DFT results

CoIrNi2Si4 (Pmm2, #25) was studied in PET-OMat-S (machine-learned potential), where its bulk elastic modulus equals 194 GPa.
Within Stillinger-Weber (force field), HgCd2S2Te (P3m1, #156) is found to have a bulk elastic modulus of 54 GPa.
Within PET-OMat-S (machine-learned potential), Ca2Cu2Cr2TeS5 (Pm, #6) is found to have a bulk elastic modulus of 59 GPa.
Cd4SeTe3 (P3m1, #156) (keeping the Cd4STe3 lattice) was studied in r2SCAN, where its bulk elastic modulus equals 48 GPa.
Cu2GaAlTe2Se2 (C2, #5) was studied in MACE-MPA-0+D3(BJ) (machine-learned potential), where its bulk elastic modulus equals 60 GPa.
Within SevenNet-l3i5+D3(BJ) (machine-learned potential), MgAgAlSe3 (Cc, #9) is found to have a bulk elastic modulus of 53 GPa.
Within r2SCAN, VAu (Pm-3m, #221) is found to have a bulk elastic modulus of 148 GPa.
Co2VSi2 (I4/mmm, #139) (keeping the Co2ZrSi2 lattice) was studied in PBEsol, where its bulk elastic modulus equals 108 GPa.
Ag2Ni5 (I4/mmm) was studied in EAM (force field), where its bulk elastic modulus equals 113 GPa.
NaCl-type cadmium(II) selenide was studied in LDA, where its bulk elastic modulus equals 80 GPa. Experiment gives CdSe (Fm-3m) a bulk modulus of 74 GPa (6-coordinate, high-pressure phase).
Within PBEsol, SrAuP (P63/mmc) is found to have a bulk elastic modulus of 73 GPa.
Within PET-OMat-S (machine-learned potential), ZrMnRh2 (P4/mmm, #123) is found to have a bulk elastic modulus of 162 GPa.
Within PBEsol, Ti3Pt4 (I4/mmm) is found to have a bulk elastic modulus of 196 GPa.
Within PBEsol, uranium monoarsenide (Pm-3m, #221) is found to have a bulk elastic modulus of 112 GPa. Experiment gives UAs (Pm-3m) a bulk modulus of 121.6 GPa (8-coordinate, high-pressure phase).
Within SevenNet-0 (machine-learned potential), Zn2HfSiO6 (R3) is found to have a bulk elastic modulus of 224 GPa.
Zr3In2 (R-3m, #166) was studied in PET-OMat-S (machine-learned potential), where its bulk elastic modulus equals 91 GPa.
Within PET-MAD-S 1.6 (machine-learned potential), ZrTi2VC4 (C2/m, #12) is found to have a bulk elastic modulus of 232 GPa.
Within PBEsol, YRh2GaGe (P4/nmm, #129) is found to have a bulk elastic modulus of 151 GPa.
CdAs2S4 (R-3m, #166) was studied in PET-MAD-S 1.6+D3(BJ) (machine-learned potential), where its bulk elastic modulus equals 44 GPa.
ZrV5Cr2 (I4/mmm) was studied in PBEsol, where its bulk elastic modulus equals 185 GPa.
Li2Ga2S3Te (C2, #5) was studied in MACE-MPA-0 (machine-learned potential), where its bulk elastic modulus equals 36 GPa.
Within PET-OMat-S (machine-learned potential), Cs2Lu2Bi2S (I4/mmm, #139) is found to have a bulk elastic modulus of 24 GPa.
Within HSE06, In2SnAs (P63/mmc, #194) is found to have a bulk elastic modulus of 51 GPa.
Within r2SCAN, MgIn2P2 (P63/mmc, #194) is found to have a bulk elastic modulus of 63 GPa.